First-principles data

Task: estimate the r2SCAN+rVV10 result for a cobalt substitutional on nickel in Rb3NiO2 (rubidium nickel oxide) (P42/mnm, #136) (1 out of 4).
Answer: substitution energy -0.27 eV

Q: What does r2SCAN give for a (001) slab of Ta-Pt compound TaPt2 (Immm, #71) (slab thickness = 12.7 Å)?
A: The work function Φ is 5.21 eV.

Task: estimate the r2SCAN+rVV10 result for a neutral vacancy on the iron sublattice in elpasolite-type K2LiFeF6 (relative to the pure elements, supercell of 40 atoms).
Answer: formation energy E_f 11.34 eV

Q: What does optB88-vdW give for the Sc-Ni-Al compound ScNiAl (P31m, #157)?
A: The electronic DOS in a window of about ±0.4 eV centered on the Fermi energy is 0.715 states/eV per atom.

Task: estimate the LMBJ result for a platinum substitutional on boron in w-boron nitride (P63mc, #186) (1 out of 24).
Answer: total spin magnetic moment of the cell 1 μB and largest atomic spin magnetic moment 0.455 μB

Q: What does LAK give for NbW3S3Se5 (Pm, #6)?
A: The electronic DOS in a window of about ±0.4 eV centered on the Fermi energy is 0.221 states/eV per atom.

Q: What does LDA give for In2AlAs2Sb(010) surface (Cm, #8) (slab thickness = 10.8 Å)?
A: The ionization energy is 4.98 eV.

Q: What does PBEsol give for a neutral Mg-on-Sn antisite (site 3 of 3) in MgLa2Pt3Sn4 (P-4m2) (30-atom cell)?
A: The electronic DOS in a window of about ±0.4 eV centered on the Fermi energy is 0.468 states/eV per atom.

Q: What does PBEsol give for a (101) slab of EuRu2As2 (europium ruthenium arsenide) (I4/mmm, #139) (slab thickness = 11.6 Å)?
A: The electronic DOS in a window of about ±0.2 eV centered on the Fermi energy is 1.195 states/eV per atom, the spin polarisation of the electronic states near the Fermi level is 43.54 % and the largest atomic spin magnetic moment is 6.759 μB.

Task: estimate the MS1 result for neutral antisite uranium on the zinc sublattice in U-Ni-Zn compound UNi4Zn (F-43m, #216) (24-atom simulation cell).
Answer: electronic DOS in a window of about ±0.4 eV centered on the Fermi energy 1.195 states/eV per atom, spin polarisation of the electronic states near the Fermi level 23.29 %, total spin magnetic moment of the cell 7.019 μB and largest atomic spin magnetic moment 1.700 μB

Task: estimate the r2SCAN+rVV10 result for a free-standing 2D crystal of Ge2Te3 (P-31m, #162) (4L).
Answer: cleavage energy Ecl 0.35 J m-2

Task: estimate the PBEsol result for a rhenium substitutional on tungsten in W-Mo compound W4Mo5 (I4/mmm, #139) (1 out of 12).
Answer: electronic DOS in a window of about ±0.4 eV centered on the Fermi energy 0.612 states/eV per atom

Q: What does LDA (VWN) give for a (100) slab of Hf-Ni-Au compound Hf2Ni2Au (P4/mbm, #127) (slab thickness = 10.4 Å)?
A: The electronic DOS in a window of about ±0.2 eV centered on the Fermi energy is 0.618 states/eV per atom.

Q: What does HSE06 give for the (101) surface of Hf4GeSi (P4/mcc) (6.1 Å film) (remark: doubtful: it includes the strain energy of another functional's geometry)?
A: The specific surface energy is 2.26 J m-2.

Task: estimate the r2SCAN result for Mn23C6 (Fm-3m) (remark: doubtful).
Answer: electronic DOS in a window of about ±0.4 eV centered on the Fermi energy 0.699 states/eV per atom, spin polarisation of the electronic states near the Fermi level 6.26 % and largest atomic spin magnetic moment 3.490 μB

Q: What does MN15-L give for a rhodium substitutional on silicon in Nb3Si2 (niobium silicide) (P4/mbm, #127) (1 out of 12)?
A: The electronic DOS in a window of about ±0.4 eV centered on the Fermi energy is 0.501 states/eV per atom.